Computed values

| compound | system | theory | remark | result |
|---|---|---|---|---|
| bare ruthenium(0001) | reaction RuCpEt(CO)2 → C9H9O2Ru* + H* (by C-H scission; RuCpEt(CO)2 = dicarbonyl(cyclopentadienyl)(ethyl)ruthenium) at a full inhibitor layer of (dimethylamino)trimethylsilane (bound by SiMe3(NMe2) → SiC5H14N* + ½ H2; 1.9 per nm²), 1.57 nm² cell | rev-vdW-DF2//r2SCAN+rVV10 | not checked against measurements; an unconfirmed saddle; the inhibitors move aside, over an unknown barrier | TS energy relative to separated reactants 0.56 eV; activation barrier relative to the adsorbed state 1.02 eV; ΔE_TS, inhibited minus uninhibited surface, each at its best site 3.08 eV |
| gaseous AlH3(OMe2) | name: (dimethyl ether)trihydridoaluminium | binary-encounter-Bethe (BEB) theory on Hartree-Fock orbitals with an ωB97M-V threshold | not checked against measurements | total electron-impact ionization cross section at 70 eV 11.4 Å²; total electron-impact ionization cross section at 100 eV 10.9 Å²; total electron-impact ionization cross section at 200 eV 8.50 Å²; total electron-impact ionization cross section at 500 eV 4.93 Å²; total electron-impact ionization cross section at 1000 eV 2.97 Å² |
| the gas-phase dissociative electron attachment e⁻ + WH2F2 → WH2F + F⁻ | - | ωB97M-V//ωB97X-D3(BJ) | not checked against measurements; a ground state's spin is unsure | thermochemical reaction threshold ΔE(0 K) 2.50 eV |
| amorphous SiO2 after drying, with exposed, strained Si and a free OH coverage of 1.4 per nm² | reaction SiHCl3 → SiCl3* + H*, 1.45 nm² cell | r2SCAN+rVV10 | this method missed its lab check on barriers; one patch of a glass that a learned potential made; the slab has a lower form | activation barrier relative to the adsorbed state 0.66 eV; TS energy relative to separated reactants 0.09 eV |